First-principles data

We ran DFT (r2SCAN) on an In atom (bonded to 5 O; to 6 O without the defect; 2.52 Å from the defect) at an O vacancy (charge 0; the missing O was bonded to 3 In and 1 Ga; nearest metals In at 2.0 Å, Ga at 2.0 Å, In at 2.2 Å, In at 2.5 Å and Zn at 3.5 Å) in InGaZnO<sub>4</sub> (amorphous, low density, 4.75 g/cm³) (remark: such values missed their lab check, which had only other elements; a learned potential made the glass) and found that its ¹¹⁵In NQCC (C_Q) is 122 MHz and its asymmetry η<sub>Q</sub> of the quadrupole coupling tensor is 0.80.